Formula  Case  Functional  Remark  (+6/+5) charge transition level above the VBM of orthorhombic HfO2 [eV]  (+5/+4) charge transition level above the VBM of orthorhombic HfO2 [eV]
interfacial O-vacancy–NH complex at the orthorhombic HfO2(100)/amorphous SiO2 interface  0.7 Å from interface 1, on the orthorhombic HfO2 side  HISS  one site in one model; a metastable level in HSE06; the passivant doesn't stay bonded at the defect; includes a wider rearrangement of the stack; its depth differs with its charge; the same calculation in HSE06 missed its lab check  2.36  2.05